{"compound": "In3Al3Se2Te4", "space_group": "Cm", "method": "OFR2", "remark": "doubtful: it includes the strain energy of another functional's geometry", "formation energy [eV per atom]": -0.47}
{"compound": "Cu3Ni4Pd", "space_group": "P2/c, monoclinic", "system": "Ag at the Pd position, sublattice concentration 1/4", "method": "DFT (r2SCAN)", "remark": "doubtful: the average over energy may be far from the value at the Fermi level itself, and can even change the other way", "spin polarization near the Fermi level [%]": -62.30}